Zr3S4 (Cmmm) | r2SCAN | bulk modulus 103 GPa
Cd3BeTe4 (P-43m) | HSE06 | computed least direct gap 2.09 eV